Crystal & Symmetry & Theory & Mean atomic volume [Å^3/atom] \\
\hline
CsAsCl$_4$ & No. 4 & DFT-r2SCAN & 33.7 \\
Sc3Ir2 & I4/mmm & r2SCAN+rVV10 & 18.7 \\